Computed values

## BaMg4Zn in Pmma, (100) surface, ending in half a plane of Mg over Mg and BaMgZn
r2SCAN results
outer atoms move out from slab middle (Mg): -0.25 Å

## Sr5TeSe4(110) surface in I4/m, no. 87, top layer half a plane of SrTe, then SrSe
r²SCAN+rVV10 results
outer atoms move out from slab middle (Sr): -0.16 Å
outer atoms move out from slab middle (Te): 0.24 Å

## Tl3B3S10 in P-1, (112) surface, ending in 2 S over 2 S and S
r2SCAN results
outer atoms move out from slab middle (S): -0.05 Å

## MgPd5(010) surface in Cmmm, no. 65, top layer 2 Pd, then MgPd
r2SCAN results
outer atoms move out from slab middle (Pd): -0.04 Å

## BaCaCuO3 in C2/m, (001) surface, ending in Ba over O
r2SCAN results
remark: The ionisation energy lies outside the usual range, so it may be wrong
outer atoms move out from slab middle (Ba): -0.16 Å

## CaPdSn2(010) surface in Cmcm, no. 63, top layer Ca, then 2 Sn
r2SCAN results
outer atoms move out from slab middle (Ca): -0.25 Å

## NbVP in Pnma, (001) surface, ending in Nb over P
r2SCAN results
outer atoms move out from slab middle (Nb): -0.23 Å

## TeSe2(01-18) surface in R-3m, no. 166, top layer Se, then Te
r²SCAN+rVV10 results
outer atoms move out from slab middle (Se): -0.02 Å

## Sc5TaC4(20-1) surface in C2/m, no. 12, top layer half a plane of Sc, then Sc and 2 C
r2SCAN results
outer atoms move out from slab middle (Sc): -0.31 Å

## NiB4O7(010) surface in Cmcm, no. 63, top layer O, then 2 B (out of B2O4), Ni, 4 O (out of B2O4) and 2 O
r²SCAN+U results
outer atoms move out from slab middle (O): -0.10 Å

## Ba2AlS4(001) surface in P-1, no. 2, top layer Ba, then S
r²SCAN+rVV10 results
outer atoms move out from slab middle (Ba): -0.26 Å

## Li8PbO6(2-1-16) surface in R-3, no. 148, top layer O, then Li3O2
r2SCAN results
outer atoms move out from slab middle (O): -0.25 Å

## Mn5Co6Ga in Cmmm, (100) surface, ending in Mn5Co6Ga over Mn5Co6Ga
r2SCAN results
outer atoms move out from slab middle (Mn): -0.04 Å
outer atoms move out from slab middle (Co): 0.07 Å
outer atoms move out from slab middle (Ga): -0.03 Å

## SrP2O6(010) surface in P2_1/c, no. 14, top layer O, then PO, O, O and P
r2SCAN results
outer atoms move out from slab middle (O): -0.16 Å

## LaOs4B4 in P42/n, (110) surface, ending in half a plane of La over B
r2SCAN results
outer atoms move out from slab middle (La): -0.20 Å

## SrCa2LaAu4(0001) surface in R-3m, no. 166, top layer half a plane of Sr, then Au
r2SCAN results
outer atoms move out from slab middle (Sr): 0.09 Å

## CoPt8 in I4/mmm, (110) surface, ending in 3 Pt over CoPt2
r2SCAN results
outer atoms move out from slab middle (Pt): -0.05 Å

## MgRh3Al2(101) surface in P4/mmm, no. 123, top layer RhAl, then MgRh
r2SCAN results
outer atoms move out from slab middle (Rh): -0.12 Å
outer atoms move out from slab middle (Al): -0.21 Å

## alpha-Bi2O3(10-1) surface in P2_1/c, no. 14, top layer Bi (out of BiO), then O (out of BiO) and Bi
r2SCAN results
outer atoms move out from slab middle (Bi): -0.17 Å

## NiAs-type PtBi(11-20) surface, top layer PtBi, then PtBi
r2SCAN results
outer atoms move out from slab middle (Bi): 0.04 Å
outer atoms move out from slab middle (Pt): -0.34 Å

## SrAgSF(001) surface in P4/nmm, no. 129, top layer half a plane of Ag, then S
r2SCAN results
outer atoms move out from slab middle (Ag): -0.63 Å

## GdNi3 in R-3m, (01-12) surface, ending in 3 Ni over Gd
r2SCAN results
outer atoms move out from slab middle (Ni): -0.19 Å

## Cu2FeSnS4(001) surface in I-42m, no. 121, top layer half a plane of Cu, then 2 S
r2SCAN results
outer atoms move out from slab middle (Cu): -1.10 Å

## Ce5AgSn3 in P63/mcm, (10-10) surface, ending in Sn over Ce
r2SCAN results
outer atoms move out from slab middle (Sn): -0.06 Å

## C11H11NO5Zn(-111) surface in P-1, no. 2, top layer 3 H, then OH3
r²SCAN+rVV10 results
outer atoms move out from slab middle (H): -0.09 Å

## BaNiSi2(001) surface in Pmmn, no. 59, top layer Ba, then 2 Si
r2SCAN results
outer atoms move out from slab middle (Ba): -0.11 Å

## HfCoGe(101) surface in Pnma, no. 62, top layer Ge, then 2 Hf
r2SCAN results
outer atoms move out from slab middle (Ge): 0.01 Å

## (H3O)Al(H5O2)F5·2H2O in Pc, (010) surface, ending in AlF4 over 6 H
r²SCAN+rVV10 results
outer atoms move out from slab middle (Al): -0.14 Å

## Ba9In4N in I4/m, (110) surface, ending in Ba over In
r2SCAN results
outer atoms move out from slab middle (Ba): -0.49 Å

## NiPt(100) surface in C2/m, no. 12, top layer Pt, then Ni
r2SCAN results
outer atoms move out from slab middle (Pt): -0.01 Å

## Tl(100) surface in Im-3m, no. 229, top layer half a plane of Tl, then Tl
r2SCAN results
outer atoms move out from slab middle (Tl): -0.42 Å

## Mn2Fe(110) surface in C2/c, no. 15, top layer Mn, then Mn and Fe
r2SCAN results
outer atoms move out from slab middle (Mn): 0.01 Å